Computed values

r2SCAN+rVV10 run on α-AlF3(01-12) at its sixfold site, top Al atom (originally bonded to 6 F) carrying 2 acnac (the surface has 2 F fewer; acnac = 4-iminopent-2-en-2-olate), 1.92 nm² cell (remark: a state may be metastable) finished: Bader charge of the Al atom = 2.65 e, total Bader charge of the ligands = -1.57 e, outward displacement of the Al atom = -0.01 Å, length of the Al atom's shortest bond to the surface = 1.81 Å, number of the Al atom's remaining bonds to the surface = 4
harmonic transition-state theory on r2SCAN+rVV10//rev-vdW-DF2 run on the reaction Co(acac)3* → Co(acac)2* + acac* on Si-terminated CoSi2(111) precovered with 5.4 Cl per nm², 1.49 nm² cell, acac: acetylacetonate (remark: the same calculation in rev-vdW-DF2 missed its lab check on clean surfaces' barriers; the barrier may be far too high, as the path may not begin at the reactant's lowest pose; a lower path may have been missed; DFT didn't follow the whole path; may be too fast, as any rise to the separated fragments isn't counted) finished: log10 of the forward rate constant in s⁻¹ (200 °C) = 3.4, log10 of the forward rate constant in s⁻¹ (300 °C) = 5.3, log10 of the forward rate constant in s⁻¹ (400 °C) = 6.6, log10 of the reaction probability per collision from the gas (300 °C, if the layer doesn't block it) = -7.2
rev-vdW-DF2 run on reaction Rh(C2H4)2(acac)* → Rh(CH3C(O)CHC(CH2)O)(C2H4)2* + H* on Rh(111) precovered with 15.9 Si per nm², 1.57 nm² cell, acac: acetylacetonate (remark: this method missed its lab check on clean surfaces' barriers) finished: activation barrier from the adsorbed reactant = 1.78 eV, reverse activation barrier from the separately adsorbed products = 2.71 eV, energy of the transition state relative to the gas-phase reactant = 0.78 eV
harmonic transition-state theory on rev-vdW-DF2 run on elementary step SiHCl3* → SiCl3* + H* on the Si termination of Mo3Si(110) at 14.8 nm⁻² F precoverage, surface cell area 1.35 nm² (remark: this method missed its lab check on clean surfaces' barriers; the layer has a lower arrangement that the search missed; the surface itself rearranges; counts from the reactant's rearranged layer; the top may be too high, as its layer is in a higher form than the reactant's; may include a further rebuilding of the surface; the barrier may be too low, as DFT didn't follow the whole path) finished: log10 of the reaction probability per collision from the gas (300 °C, if the layer doesn't block it) = -14.1